Crystal  Symmetry  Theory  Remark  net magnetic moment μ [μB per atom]
Pt$_{13}$Fe$_{3}$  Amm2, #38  r2SCAN  -  0.9
RbMoBr3Cl3  Cm  r2SCAN+U+rVV10  the magnetic order is undecided  0.1
V$_{4}$SiC$_{3}$  P6$_{3}$/mmc, #194  r2SCAN  -  0.0
ThRh2Cu  P4/mmm  r2SCAN  -  0.0
V$_{10}$BaO$_{17}$  C2/c, #15  r2SCAN+U  the magnetic order is undecided  0.4
Mg$_{2}$Si$_{3}$O$_{8}$  C2/m, #12  r2SCAN+rVV10  -  0.0
AlFe$_{3}$Nb$_{2}$  P6$_{3}$/mmc, #194  r2SCAN  -  0.0
MoO$_{5}$P  Cc, #9  r2SCAN+U  -  0.0
Al$_{5}$GaFe$_{6}$  Cmmm, #65  r2SCAN  -  0.0
PtSbTe  P2$_{1}$3, #198  rev-vdW-DF2  -  0.0
Cu3InO6  Cmmm  r2SCAN  -  0.0
Co$_{3}$Mg$_{2}$O$_{8}$  C2/m, #12  r2SCAN  the magnetic order is undecided  0.2
NaInSi2O6  C2/c  r2SCAN+rVV10  -  0.0
Ru$_{7}$Co  P$\bar{6}$m2, #187  r2SCAN  -  0.0
Ag6RhF12  R-3  r2SCAN  the magnetic order is undecided  0.2
G-phase Fe$_{16}$Ta$_{6}$Si$_{7}$  -  r2SCAN  -  0.0
CuAlSnS4  Imma  r2SCAN  -  0.0
SnF$_{3}$  Fm$\bar{3}$m, #225  HSE06  -  0.0
ZnLa$_{3}$N  Pnma, #62  r2SCAN+rVV10  -  0.0
CsSbO3  R-3  r2SCAN+rVV10  -  0.0
Rb3Mn2Cl7  I4/mmm  r2SCAN+U+rVV10  -  0.0
Ga$_{5}$Zr$_{3}$  Cmcm, #63  r2SCAN  -  0.0
ZnYPO  R$\bar{3}$m, #166  HSE06  -  0.0
AgSc$_{2}$Si$_{2}$  P4/mbm, #127  PBEsol  -  0.0
Ga4Se3S2  C2/m  r2SCAN+rVV10  -  0.0
Ca3Cu6Zn2  Im-3m  r2SCAN  -  0.0
rocksalt MgSe  -  HSE06+D3  -  0.0
InSb3S6  P21/m  r2SCAN+rVV10  -  0.0
Sn$_{3}$SrS$_{4}$  P4/mmm, #123  r2SCAN+rVV10  -  0.0
TbTiO3F  C2/m  r2SCAN  4f moments left out  0.0
Fe$_{17}$Gd$_{2}$C$_{3}$  R$\bar{3}$m, #166  r2SCAN  -  1.3
Hf$_{3}$KTe$_{6}$  P$\bar{3}$m1, #164  r2SCAN  -  0.0